According to r2SCAN+rVV10, a (1 0 0)-oriented surface of La₂TaN₃O (Immm, No. 71) (film 5.9 angstroms in thickness) has a surface energy of 1.77 J m-2.
According to HISS, a (0 1 0)-oriented surface of ScZr₇ (Immm, No. 71) (film 9.8 angstroms in thickness) (remark: doubtful: it includes the strain energy of another functional's geometry) has a surface energy of 2.03 J m-2.
At the GAM level, a (112̄0)-oriented surface of Ba₂Ga₃Si (P6̄m2, No. 187) (film 4.3 angstroms in thickness) (remark: doubtful: it includes the strain energy of another functional's geometry) shows a surface energy of 0.54 J m-2.
According to DFT-PBEsol, a (1 0 0)-oriented surface of MgPtIn₄ (I4/mcm, No. 140) (film 6.9 angstroms in thickness) has a surface energy of 0.72 J m-2.